Calculated properties

When the gas-phase ligand exchange WF6 + Zn(C2H5)2 → W(C2H5)F5 + Zn(C2H5)F is calculated with transition-state theory with Eckart tunneling on PBE0-D3(BJ)//ωB97X-D3(BJ) (remark: not checked against measurements), the log₁₀[k$_∞$(100 °C)/(cm³ molec⁻¹ s⁻¹)] is -23.7, the log₁₀[k$_∞$(200 °C)/(cm³ molec⁻¹ s⁻¹)] is -21.9, the log₁₀[k$_∞$(300 °C)/(cm³ molec⁻¹ s⁻¹)] is -20.6 and the log₁₀[k$_∞$(400 °C)/(cm³ molec⁻¹ s⁻¹)] is -19.8. When AlF$_3$ + SiH$_2$Cl$_2$ → AlHF$_2$ + SiHCl$_2$F (gas-phase ligand exchange) is calculated with transition-state theory with Eckart tunneling on PBE0-D3(BJ)//ωB97X-D3(BJ) (remark: not checked against measurements), the log₁₀[k$_∞$(100 °C)/(cm³ molec⁻¹ s⁻¹)] is -18.2, the log₁₀[k$_∞$(200 °C)/(cm³ molec⁻¹ s⁻¹)] is -17.4, the log₁₀[k$_∞$(300 °C)/(cm³ molec⁻¹ s⁻¹)] is -16.8 and the log₁₀[k$_∞$(400 °C)/(cm³ molec⁻¹ s⁻¹)] is -16.4.